Simulation summary

At the optB88-vdW//rev-vdW-DF2 level, Mo(C$_6$H$_6$)(CO)(a) → Mo(C$_6$H$_6$)(a) + CO(a) on oxygen-precovered molybdenum (110) at 8.0 O nm⁻² (supercell area of 1.12 nm²) (remark: the same calculation in rev-vdW-DF2 missed its lab check on clean surfaces' barriers; the barrier may be too high, as the path starts above the reactants' lowest state; the layer rearranges into a higher form than its reference, and a lower one may exist) shows a reverse activation barrier from the separately adsorbed products of 0.59 eV.